When K2Pb2Si2O7 (P-3) is calculated with SevenNet-0 (machine-learned potential), the E_form is -2.18 eV atom⁻¹. We ran PET-OMat-S (machine-learned potential) on SbGaP₂ (P3m1) (remark: doubtful: it includes the strain energy of another functional's geometry) and found that its E_form is 0.02 eV atom⁻¹.